DFT results

perovskite CaTiO<sub>3</sub> with 1 Al_Ti and 1 Ta_Ti substitutions in 8 formula units, lowest-energy configuration found, zero stress, space group P-1, pseudocubic axes with a ≤ b ≤ c
functional: PBEsol on r2SCAN+rVV10 geometries
remark: not checked against measurements
mean Born effective charge Z*<sub>aa</sub> of Ca: 2.46 e
mean Born effective charge Z*<sub>bb</sub> of Ca: 2.48 e
avg. Ca Born effective charge (BEC, cc component): 2.48 e
mean Born effective charge Z*<sub>aa</sub> of Ti: 6.68 e
mean Born effective charge Z*<sub>bb</sub> of Ti: 6.69 e
avg. Ti Born effective charge (BEC, cc component): 6.64 e